At the B2GP-PLYP-D3(BJ)//ωB97X-D3(BJ) level, the CCl + F⁺ + 2e⁻ channel in the electron ionization of gas-phase CFCl (remark: this method's mean absolute error is over its lab check's limit) shows a 0 K thermochemical threshold energy of 22.21 eV.
According to ωB97M-V//ωB97X-D3(BJ), dissociative ionization of gaseous Ir(SiH3)(CO) by electron impact to give Ir(CO) + SiH3⁺ + 2 e⁻ (remark: not checked against measurements; includes a large, rough spin-orbit shift) has a 0 K thermochemical threshold energy of 10.69 eV.
At the r2SCAN-D4//ωB97X-D3(BJ) level, the gas-phase dissociative electron attachment e⁻ + HCHO → HCO + H⁻ (remark: not checked against measurements) shows a 0 K thermochemical threshold energy of 2.88 eV.
According to ωB97M-V//ωB97X-D3(BJ), the RuF⁺ + H + 2e⁻ channel in electron ionization of gaseous RuHF (remark: not checked against measurements; a ground state's spin is unsure) has a 0 K thermochemical threshold energy of 10.87 eV.
At the PBE0-D3(BJ)//ωB97X-D3(BJ) level, the gas-phase dissociative ionization e⁻ + CF3CH2CHF2 → CHF2CHCF3⁺ (rearranged) + H + 2 e⁻ (parent molecule: 1,1,1,3,3-pentafluoropropane) shows a 0 K thermochemical threshold energy of 13.37 eV.
At the r2SCAN-D4//ωB97X-D3(BJ) level, the EI fragmentation pathway TeF + e⁻ → Te⁺ + F + 2e⁻ (gas phase) (remark: not checked against measurements) shows a 0 K thermochemical threshold energy of 12.55 eV.
At the r2SCAN-D4//ωB97X-D3(BJ) level, the gas-phase dissociative ionization e⁻ + SnMe(CF3) → SnMe⁺ + CF3 + 2 e⁻ (remark: not checked against measurements) shows a 0 K thermochemical threshold energy of 9.15 eV.
According to ωB97M-V//ωB97X-D3(BJ), the gas-phase dissociative ionization e⁻ + TaCl5(py) → TaCl4(py)⁺ + Cl + 2 e⁻ (py: pyridine) (remark: not checked against measurements) has a 0 K thermochemical threshold energy of 10.18 eV.
At the ωB97M-V//ωB97X-D3(BJ) level, the gas-phase ion-pair process e⁻ + InCl(NH2)2 → InCl(NH2)⁺ + NH2⁻ + e⁻ (remark: not checked against measurements) shows a 0 K thermochemical threshold energy of 9.75 eV.
At the PBE0-D3(BJ)//ωB97X-D3(BJ) level, the gas-phase dissociative ionization e⁻ + HfCl3(NEt2) → HfCl3⁺ + NEt2 + 2 e⁻ (remark: not checked against measurements) shows a 0 K thermochemical threshold energy of 11.86 eV.
According to r2SCAN-D4//ωB97X-D3(BJ), the gas-phase dissociative electron attachment e⁻ + Hhfac → CF3C(OH)CC(O)CF3⁻ + H (parent molecule: hexafluoroacetylacetone (enol)) (remark: not checked against measurements) has a 0 K thermochemical threshold energy of 1.71 eV.
According to PBE0-D3(BJ)//ωB97X-D3(BJ), the dissociative attachment process e + InClI2 → I⁻ + InClI in the gas phase (remark: not checked against measurements) has a 0 K thermochemical threshold energy of -0.41 eV.